Calculated properties

PBE+D3(BJ) gives CdIn2Se4 in No. 119 a volume of 25.4 Å³/atom.